Calculations on the (10$\bar{1}$0) BaCrS$_3$ surface [#194] (5.7 Å thick film) with PBEsol yield a net magnetic moment of 0.36 μB/atom.

With WC, we obtain for FeZn$_2$ [#141] a net magnetic moment of 0.74 μB/atom.

Calculations on CoFePd3Ni3 [P4mm] with PBEsol yield a net magnetic moment of 0.97 μB/atom.

With r2SCAN, we obtain for the (010) WVO$_4$ surface [#60] (16.6 Å thick film) (remark: not the ground state; doubtful: the cells may be in different spin or electronic states, so their differences needn't come from the stated change) a net magnetic moment of 0.39 μB/atom.

With r2SCAN, we obtain for ThCr2Si2-type GdIr$_2$Si$_2$ (remark: not the ground state) a net magnetic moment of 1.43 μB/atom.

With r2SCAN+rVV10, we obtain for the (001) B1 chromium nitride surface (6.1 Å thick film) (remark: not the ground state) a net magnetic moment of 1.50 μB/atom.

With HISS, we obtain for Ta$_5$Mn$_4$Fe [#123] a net magnetic moment of 0.10 μB/atom.

Calculations on CoCuPt$_2$NiAl$_5$ [#38] with r2SCAN yield a net magnetic moment of 0.10 μB/atom.

Calculations on the (10$\bar{1}$0) Sn$_2$NiF$_6$ surface [#147] (15.2 Å thick film) with PBEsol+U yield a net magnetic moment of 0.22 μB/atom.

Calculations on the (110) PtNi$_4$ surface [#87] (4.0 Å thick film) with r2SCAN yield a net magnetic moment of 0.76 μB/atom.

Calculations on Co$_4$Pt$_5$Zn [#123] with r2SCAN+rVV10 yield a net magnetic moment of 0.99 μB/atom.

With PBEsol, we obtain for the (11$\bar{2}$0) CsTmS$_2$ surface [#166] (4.0 Å thick film) a net magnetic moment of 0.50 μB/atom.

With PBEsol, we obtain for the (001) surface of Ru2CoAl2 [I4/mmm] (14.0 Å film) a net magnetic moment of 0.53 μB/atom.

Calculations on a slab cut parallel to the (100) plane of Fe$_3$Ir$_8$ (t$_{film}$ ≈ 8 Å, surface ∥ parent {510}_cubic) with PBEsol yield a net magnetic moment of 0.74 μB/atom.

With r2SCAN, we obtain for the (100) surface of Fe2AlB2 [P4/mbm] (8.3 Å film) a net magnetic moment of 0.67 μB/atom.

Calculations on the (001) surface of CuTa2O6 [P-1] (5.9 Å film) with r2SCAN (remark: not the ground state) yield a net magnetic moment of 0.11 μB/atom.